According to PET-MAD-S 1.6 (machine-learned potential), ScInAl2N4 (P-4m2) (+2.4% biaxial strain in the (100) plane) has an E(ε) − E(0) of 15.80 meV per atom and a mean in-plane normal stress in the tension-positive convention of 8.197 GPa. At the HSE06 level, Nb5W3 (P4/mmm) shows a DOS within ~0.2 eV of E_F of 0.786 states/eV per atom. At the r²SCAN level, Cd2Ni3Si (R-3m) shows an average volume per atom of 13.5 Å^3/atom. At the GGA-PBEsol level, Ga3AlP3Sb (Amm2) (remark: without LO-TO splitting) shows a top zone-centre optical mode of 392 cm-1. According to WC, VWIrPt (Pmmm) has a DOS within ~0.2 eV of E_F of 0.542 states/eV per atom and a Fermi-surface average of v_F of 5.603 10⁵ m/s. According to r²SCAN, Cs2ZnCl2Br2 (I4/mmm) has a formation energy from the elements of -1.82 eV/atom. At the GW (G0W0 from HSE06) level, K2AgCuTe2 (P-6m2) shows a calculated lowest direct bandgap of 1.663 eV. According to rev-vdW-DF2, Sc2InBN4 (R3m) has an average volume per atom of 10.3 Å^3/atom.